First-principles data

## Rb<sub>2</sub>GeS<sub>3</sub> (C2/m)
r²SCAN with the gap of HSE06, with independent particles results
thin-film extinction coefficient (k) at λ = 532 nm: 0.00
real part of the film's complex refractive index at 532 nm: 1.99

## Rb<sub>2</sub>Sb<sub>4</sub>S<sub>7</sub> (P2<sub>1</sub>/c)
r²SCAN, of the electrons alone, at long wavelengths results
n<sub>max</sub> − n<sub>min</sub>: 0.605
refr. index: 2.702

## tetragonal spinel CuCr<sub>2</sub>O<sub>4</sub>
HSE06, on the structure from r²SCAN+U, of the electrons alone, at long wavelengths results
refractive index from the HSE06 hybrid functional: 2.316
HSE06 birefringence: 0.064

## Nb<sub>2</sub>O<sub>5</sub>(010) surface (Cmmm)
r2SCAN meta-GGA results
surface energy: 0.75 J/m^2

## ZnAl<sub>2</sub>GeN<sub>4</sub> (Pmn2<sub>1</sub>)
HSE06 hybrid DFT results
theoretical energy gap: 4.42 eV

## TaMn2Pd9 (P4/mmm), (113) surface
r2SCAN meta-GGA results
surface energy: 1.67 J/m^2

## LaHTe (P-6m2)
HSE06 hybrid DFT results
theoretical direct band gap: 2.89 eV

## HgGa<sub>4</sub>As<sub>4</sub>Se (R3m)
HSE06+D3 results
mean atomic volume: 23.1 Å3/atom

## Ba<sub>3</sub>NiO<sub>4</sub> (R3c)
r2SCAN meta-GGA results
E<sub>form</sub>: -2.38 eV per atom

## Sr2GeO4 (Pna21)
HSE06 hybrid DFT results
E<sub>form</sub>: -2.58 eV per atom

## Al<sub>6</sub>C<sub>3</sub>N<sub>2</sub>(0001) surface (R-3m)
r2SCAN meta-GGA results
ionization energy: 4.80 eV

## β-CoGa
r2SCAN meta-GGA results
solar absorptance of a flat surface: 48 %
visible light transmittance of a film 10 nm thick: 30 %
plasmonic figure of merit −ε′/ε″ at 633 nm: 0.00
reflectivity R(λ = 633 nm): 49 %
avg. imaginary dielectric constant from band-to-band transitions (800–2500 nm): 20.3
spectrally averaged (700–1350 nm) volume-normalised absorption of a small nanosphere in water: 6.6 μm² per μm³

## ZrNbC<sub>2</sub> (R-3m)
phonons alone in r²SCAN, at 300 K results
r2SCAN electron mean free path at room temperature: 5.0 nm

## K₂MgSiTe₄ (I-42m)
a calculation of effective masses (r²SCAN on HSE06's structure, without spin-orbit coupling) results
energy of the lowest opposite-spin conduction state above the conduction band minimum: 0.00 eV
CB to CB+1 separation ΔE at the CBM k-point: 2.07 eV
smallest energy separation to the next band among states near the valence band maximum: 0.19 eV
lowest hole effective mass in any crystal direction: 0.82 m0
highest hole effective mass in any crystal direction: 1.92 m0
abs(E<sub>v</sub>↑ − E<sub>v</sub>↓): 0.00 eV

## YZr4N6 (C2/m), (131) surface
r2SCAN meta-GGA results
E<sub>vac</sub> − E<sub>F</sub>: 2.53 eV

## Fe4GaAl3 (P4/mmm)
r2SCAN meta-GGA results
maximum on-site magnetic moment: 2.50 μ_B
magnetization: 0.00 T
magnitude of the spin polarization at the Fermi level: 0.00 %
E(lowest non-FM order) − E(FM): -126 meV per magnetic atom

## LiV<sub>4</sub>O<sub>10</sub> (P1)
r²SCAN+U results
bulk modulus K: 31 GPa

## Sr<sub>5</sub>W<sub>3</sub>O<sub>14</sub> (Cc), gap: HSE06, wavelength: 532, thickness: 500
r²SCAN with independent particles and HSE06's gap, at 532 nm results
refractive index at 532 nm (for photon energies below the direct gap): 2.10
birefringence at 532 nm (if below the direct band gap): 0.074

## PbTi<sub>2</sub>O<sub>6</sub> (C2/m)
G0W0 from r²SCAN, with spin-orbit coupling where it matters, at 300 K results
m*<sub>DOS</sub> (electrons, G0W0): 0.78 m0

## ScIn<sub>3</sub>N<sub>4</sub> (Cm)
r2SCAN meta-GGA results
lattice thermal conductivity along the most conductive direction at room temperature (BTE, r2SCAN): 63.32 W/m·K

## MgV<sub>2</sub>O<sub>5</sub> (Cmcm)
derived from Berry phases for the Born charges (r²SCAN+U) results
largest principal Born effective charge of V: 3.72 e

## Sc2VCo3 (R-3m)
r2SCAN meta-GGA results
modulus of rigidity: 66 GPa
Young's modulus E: 174 GPa

## Hf5Ga2C3 (R-3m)
r2SCAN meta-GGA results
λ⟨ω²⟩ (r2SCAN): 235 meV²
logarithmic average phonon frequency ω<sub>log</sub> in r2SCAN: 15.1 meV

## rock-salt RaSe
r²SCAN+rVV10 results
D<sub>calc</sub>: 6.43 g/cm^3
ΔE vs. competing phases: -322 meV/atom
crystal binding energy relative to isolated atoms: 4.44 eV per atom
experiment: density = 6.43 g/cm³